First-principles data

At the HSE06 on r²SCAN+rVV10 geometries level, zinc blende ZnO doped with 33.3% Be on the cation sites (zero pressure, one Zn32Be16O48 SQS) (remark: not checked against measurements) shows a ΔE vs. wurtzite (B4) of 8.3 meV per formula unit.
According to RPBE//r²SCAN+rVV10, the reaction Ga(C2H5)3(g) + H* → Ga(C2H5)2* + C2H6(g) (exchange with a surface group; the molecule's C atom bonds to the surface group's H atom, and the rest of the molecule stays on the surface) at a surface N atom on AlN(000-1) surface with hydrogen adatoms (H coverage of 3/4 monolayer, surface supercell of 1.00 nm²) (remark: not checked against measurements) has an E_ads of the unreacted molecule (negative = bound) of -0.05 eV, an overall reaction energy, from separated reactants to separated products of -0.28 eV, a product-complex energy relative to the separated reactants (products adsorbed, not yet desorbed) of -0.11 eV and a desorption energy of the volatile product of -0.17 eV.
At the r²SCAN+rVV10 level, H2O2 adsorbed on TiN(111), with a full layer of O in the places of the next N (coverage 1.08 per nm², intact) (remark: an idealized termination; at best metastable, as a reacted form is lower in r2SCAN+rVV10) shows a shortest O(adsorbate)-Ti(surface) bond length of 2.30 Å, a r_min(H···O), hydrogen bond O–H···O with adsorbate as H donor of 1.93 Å, a largest change in O-O bond length on adsorption of -0.012 Å and a largest change in oxygen-hydrogen bond length on adsorption of 0.012 Å.
At the B3LYP-D4/C-PCM level, the third transition state in the aqueous cleavage of the B-O bond of B(OH)2-OSi(OH)3 (a cluster model of borosilicate glass) by H3PO4 with H3O⁺ (3 further explicit waters, etchant at 1 mol/L, its parts already together, associative path; at this point: B-O breaks) shows a length of the B–O bond to the leaving group of 1.864 Å and an abs(ν_imag) of 146 cm-1.
At the PBEsol on rescaled r²SCAN geometries level, a free-standing 0.87 nm diameter [100] nanowire of Al (space group Fm-3m) (15 atoms per repeat, 300 K, current along the wire) (remark: not checked against measurements) shows a conductance in the ballistic limit (Fermi energy shifted by -0.2 eV) of 8.64 G₀, a conductance in the ballistic limit (Fermi energy shifted by -0.1 eV) of 8.55 G₀, a conductance in the ballistic limit (Fermi energy shifted by +0.1 eV) of 7.59 G₀ and a conductance in the ballistic limit (Fermi energy shifted by +0.2 eV) of 7.99 G₀.
According to LAK on r²SCAN geometries, an In atom (bonded to 6 O; 3.23 Å from the defect) at interstitial H (charge -1; as a hydroxyl; nearest metals Ga at 2.6 Å, Zn at 2.6 Å, Zn at 2.8 Å, In at 2.9 Å and In at 3.1 Å) in amorphous InGaZnO4 (remark: such values missed their lab check, which had only other elements; a learned potential made the glass; metals trap two of the electrons, and in HSE06 such forms are almost never as stable as charge +1) has a ¹¹⁵In C_Q of -194 MHz.
At the LAK on r²SCAN geometries level, an O atom (bonded to 2 In and 1 Ga at 1.85 to 2.23 Å) in amorphous In-Ga oxide (In:Ga = 1:1) (defect-free, quenched sample 3) (remark: such values missed their lab check; a learned potential made the glass) shows a C_Q (e²qQ/h) of ¹⁷O of -4.23 MHz.
At the scalar-relativistic CCSD(T) level, the B–I pair (neutral atoms, isolated) (lowest state found, referenced to the free atoms) (remark: not checked against measurements) shows a potential energy of interaction with the atoms 0.5 Å apart of 601.4 eV, a potential energy of interaction with the atoms 0.6 Å apart of 351.6 eV, a potential energy of interaction with the atoms 0.7 Å apart of 213.6 eV, a potential energy of interaction with the atoms 0.8 Å apart of 136.1 eV, a potential energy of interaction with the atoms 0.9 Å apart of 89.85 eV and a potential energy of interaction with the atoms 1 Å apart of 59.82 eV.
According to transition-state theory with Eckart tunneling on ωB97M-V//ωB97X-D3(BJ), the gas-phase reaction Al(CH3)3 + Si(OH)(OSiH3)3 → Al(OSi(OSiH3)3)(CH3)2 + CH4 (second reactant: a molecular model of a lone silanol; surface modeled: silica) (remark: not checked against measurements; overstated, as the saddle lies below the reactants) has a decadic logarithm of the fraction of reactive collisions in the infinite-pressure limit at 100 °C of -3.4, a decadic logarithm of the fraction of reactive collisions in the infinite-pressure limit at 200 °C of -4.2, a decadic logarithm of the fraction of reactive collisions in the infinite-pressure limit at 300 °C of -4.6 and a decadic logarithm of the fraction of reactive collisions in the infinite-pressure limit at 400 °C of -4.9.
According to RPBE, L12 ZrRh3 (remark: not checked against measurements) has an electron-phonon coupling parameter of 0.413, a transport e-ph coupling strength λtr of 0.410 and an ω_log of 17.4 meV.
At the r²SCAN+rVV10 level, a vacuum-separated Hf0.5Zr0.5O2 (-111) slab containing 5 cation layers and constructed from the monoclinic structure (space group P21/c) (layer-by-layer Hf/Zr alternation, 2 O per surface exchanged for F (2 F per O) in a 44 Å² cell) (remark: not checked against measurements) shows a mean nearest-neighbor cation–anion distance in cation layer 1 from the face with higher E_vac of 2.087 Å, a mean nearest-neighbor cation–anion distance in cation layer 2 from the face with higher E_vac of 2.130 Å, a mean nearest-neighbor cation–anion distance in cation layer 3 from the face with higher E_vac of 2.133 Å, a mean nearest-neighbor cation–anion distance in cation layer 4 from the face with higher E_vac of 2.135 Å and a mean nearest-neighbor cation–anion distance in cation layer 5 from the face with higher E_vac of 2.119 Å.
At the r²SCAN ΔSCF on r²SCAN+rVV10 geometries level, an Al atom (bonded to 3 Cl, and to 3 O of the surface) of intact adsorbed AlCl3 on 4H-SiC(0001), with one OH on each top Si atom (coverage 1.02 per nm²) (remark: its lab check passed, but had no case like this; an idealized termination; its calibration, in a metal, may not carry over) shows an Al 2p3/2 BE (vs. E_vac of the adsorbate-free surface, one-point calibration to experiment) of 79.80 eV.
According to transition-state theory on r²SCAN+rVV10, the reaction Zr-O + H2 → Zr-H + H-O of one molecule with one Zr-O bond in a-ZrO2 (one bond selected for low ETS, r = 2.07 Å, CN(attacked Zr) = 6 O, CN(leaving O) = 3 Zr, θ(Zr–O–Zr) = 126° and 129° relative to the bond) (remark: not checked against measurements; a learned potential made the glass; other bonds change too; the attacked bond doesn't fully break; a higher saddle may lie on the way; no tunnelling or back reaction) has a log10 of the pre-exponential factor in s⁻¹ at 25 °C, including the zero-point contribution of 13.9, a log10 of the pre-exponential factor in s⁻¹ at 400 °C, including the zero-point contribution of 13.2 and a log10 of the pre-exponential factor in s⁻¹ at 900 °C, including the zero-point contribution of 12.9.
According to r²SCAN molecular dynamics, one impact of a neutral 42 eV Ar atom on graphite(0001) slab (incident along the normal, on a line that passes 0.70 Å from C at the top and 0.72 Å from C at the top, slab at 0 K) (remark: one trajectory, not a mean) has a kinetic energy of the retained atoms at the end of the 265 fs run of 14.98 eV, a final potential energy gain after 265 fs of 10.09 eV and an E_diss (damping into the surrounding solid, end of the 265 fs run) of 10.22 eV.
According to r²SCAN+rVV10, the HI adsorption complex on clean Mo(110) (0.89 intact molecules per nm²) (remark: at best metastable, as a reacted form is lower in r2SCAN+rVV10) has a deformation energy of the surface of 0.07 eV, an energy cost of distorting the adsorbate from its free geometry to its adsorbed geometry of 0.07 eV, an adsorbate-surface interaction energy relative to the deformed fragments of -1.15 eV, a nonlocal correlation contribution to the adsorption energy (dispersion) of -0.29 eV, a change in zero-point energy upon adsorption of 0.02 eV and an ω_max of the adsorbate (harmonic) of 1672 cm-1.
At the r²SCAN+rVV10 level, the reaction N-H* + Ru(EtCp)2 → N-Ru(EtCp)* + EtCpH (Ru(EtCp)2 = bis(ethylcyclopentadienyl)ruthenium) at a full inhibitor layer of pivalic acid (bound by tBuCOOH + NH2* → C5H9O2* + NH3; 3.4 per nm²), less one molecule per cell, on non-crystalline Si3N4 with 4.3 surface NH2 and 4.3 surface NH per square nanometer (simulation cell cross-section 1.16 nm²) (remark: not checked against measurements; its edge-sharing tetrahedra may be unusually reactive; one patch of a glass that a learned potential made; the slab has a lower form) shows an E(adsorbed products) − E(separated reactants) of 2.68 eV and an energy of the separated products relative to the separated reactants of 2.34 eV.
At the r²SCAN+rVV10 level, the ligand transfer Cl* + HCOOH → HCOO* + HCl, which hands HCOO to a top Cu atom (originally bonded to 4 Cl) on (001) CuCl2 surface (1.67 nm^2 surface supercell) (remark: a lower magnetic state may exist) shows a zero-point vibrational energy correction to the adsorption energy before reaction of 0.02 eV and a zero-point contribution to the reaction energy with reactants and products both at infinite separation of -0.11 eV.
At the optB88-vdW//rev-vdW-DF2 level, adsorbed SiF3I on Co/Si-terminated CoSi(100) (remark: the same calculation in rev-vdW-DF2 missed its lab check) shows an adsorption energy E_ads (negative = bound) of -0.79 eV and a formation energy relative to HF(g), SiH4(g), HI(g) and H2(g) of -5.39 eV.
According to PBEsol, the band of the Ga-O stretch of OH bonded to Ga (the 3rd highest in wavenumber of 3 such; 2 modes per cell) on hydroxylated β-Ga2O3(010) slab carrying 5.8 bridging and 5.8 terminal OH groups per square nanometer (supercell cross-section 1.4 nm²) (remark: such values missed their lab check in r2SCAN+rVV10) has a harmonic freq. (intensity-weighted avg.) of 458 cm-1.
According to r²SCAN+rVV10, BuSH adsorbed on bare W(110) (coverage 0.88 per nm², reacted: split into C4H9S (on W) and H (on W), 1 S-H bond opened) (remark: this method missed its lab check; other products may be lower) has a reactive chemisorption energy, gas-phase reference (negative = exothermic) of -3.87 eV.
According to optB88-vdW//rev-vdW-DF2, splitting of chemisorbed Al(CH3)ClI into adsorbed Al(CH3)I and a chlorine adatom on Al-terminated Al3Ta(110) (remark: this method puts whole depositions too far uphill) has a ΔE_rxn (species adsorbed separately) of 0.45 eV.
According to B2GP-PLYP-D3(BJ)//ωB97X-D3(BJ), dissociative electron ionisation of an isolated SnF(OH)3 molecule into SnF(OH)2⁺, neutral OH and 2 outgoing electrons (remark: not checked against measurements) has a thermodynamic threshold energy at 0 K of 12.37 eV.
At the PBEsol level, Ni on the Si site at the (110) twin boundary in MnP-type NiSi (1.47 at/nm² of solute) (remark: not checked against measurements) shows a segregation energy at the most favorable site relative to the corresponding bulk NiSi site, negative if segregating of -1.01 eV.
According to PBEsol ΔSCF on HSE06 geometries, an N atom (bonded to 2 Si at 1.62 to 1.63 Å with an angle of 127°; 0.0 Å from the defect's centre; 5.1 Å into the amorphous Si3N4 from the interface) at an N dangling bond (backed by two Si) (charge -1; 5.1 Å into the amorphous Si3N4 from the interface) in a stack of structural model 2 of the SiO2 film on Si3N4 (remark: atoms' shifts narrowly missed their lab check; one small model of the interface) has a N 1s binding energy shift with respect to the same atom without the defect of -2.72 eV, an initial-state contribution to the N 1s core-level shift relative to the same atom without the defect of -2.21 eV and a N 1s chemical shift due to final-state effects, relative to the same atom in the defect-free system of -0.51 eV.
At the binary-encounter-Bethe (BEB) theory on Hartree-Fock orbitals with an ωB97M-V threshold level, gaseous RuI2(CO)2 (name: dicarbonyldiiodoruthenium) (remark: not checked against measurements; Hartree-Fock's electronic state may differ from DFT's) shows a Maxwell-averaged electron ionisation rate coefficient ⟨σv⟩ at Te = 2 eV of 1.1e-15 m³/s, a Maxwell-averaged electron ionisation rate coefficient ⟨σv⟩ at Te = 3 eV of 7.1e-15 m³/s, a Maxwell-averaged electron ionisation rate coefficient ⟨σv⟩ at Te = 5 eV of 3.7e-14 m³/s and a Maxwell-averaged electron ionisation rate coefficient ⟨σv⟩ at Te = 10 eV of 1.6e-13 m³/s.
At the r²SCAN on HSE06 geometries level, the Te–vacancy pair (Te_Si–V_Si) in diamond cubic Si (charge -1, spin 1/2, about Cs symmetry, nucleus: Si with 3 Si at 2.36 to 2.40 Å, with the most spin, mean of 2 alike) shows an integrated spin magnetization in the atom's Voronoi volume of 0.234 electrons.
According to PBEsol, Ca- and Nb-codoped o-ZrO2 (Pca2₁), Ca at 3.12% and Nb at 6.25% of the cation sublattice (zero pressure, one Zr29Nb2CaO64 SQS) (remark: not checked against measurements) has a lattice constant a of 5.257 Å, a b-axis lattice parameter of 5.046 Å and a lattice parameter c of 5.071 Å.
According to PBEsol on HSE06 geometries, an O vacancy with added N (charge -1; 5.3 Å into the amorphous Al2O3 from the interface; nearest its centre are N at 0.0 Å, Al at 1.8 Å and Al at 1.9 Å) in a stack of non-crystalline Al2O3 layer over a non-crystalline In3GaZn2O8 underlayer (remark: atoms' shifts narrowly missed their lab check; one small model of the interface) has an initial-state shift in the 2p binding energy of one aluminum atom caused by the defect centered 1.8 Å away of -1.00 eV, an initial-state Al 2p core-electron binding energy shift (ΔCEBE) induced by the defect on one atom lying 1.9 Å from its centre, the lower in value of 2 classes at that radius of -0.97 eV, an initial-state Al 2p core-electron binding energy shift (ΔCEBE) induced by the defect on one atom lying 1.9 Å from its centre, the higher in value of 2 classes at that radius of -0.76 eV, an initial-state shift in the 2p binding energy of one aluminum atom caused by the defect centered 2.0 Å away of -0.77 eV, an initial-state shift in the 1s binding energy of one oxygen atom caused by the defect centered 2.5 Å away of -0.70 eV and an initial-state shift in the 1s binding energy of one oxygen atom caused by the defect centered 2.6 Å away of -0.65 eV.
At the ωB97X-D3(BJ) level, gaseous MoCl4(NCMe)⁻ (quartet, anion of: (acetonitrile)tetrachloromolybdenum) shows a distance from the Mo centre to the nearest ligand Cl atom of 2.332 Å, a maximum centre-to-ligand Mo–Cl distance of 2.406 Å, a Mo–N separation of 2.176 Å, a minimum Cl-Mo-Cl angle of 94 deg, a ∠(Cl–Mo–Cl)_max of 154 deg and a min ∠Cl-Mo-N of 84 deg.
At the PBE0-D3(BJ)//ωB97X-D3(BJ) level, the gas-phase dissociation TaCl4(OPh) → TaCl4 + OPh (remark: not checked against measurements) shows a BDE at 0 K of 3.22 eV.
At the r²SCAN+rVV10 level, wurtzite-structure GaN with 16.7% of its cation sites occupied by B ((0001) film, in-plane biaxial strain 0%, a single quasi-random Ga40B8N48 configuration) (remark: the same calculation in HSE06 missed its lab check) shows a calculated bandgap energy (counting any defect levels) of 2.68 eV.
According to scalar-relativistic MP2, the S–Se pair (neutral atoms, isolated) (lowest electronic state found, head-on collision, vs. center-of-mass energy) (remark: not checked against measurements) has a minimum interatomic separation R_min in a collision at 1000 eV of 0.515 Å.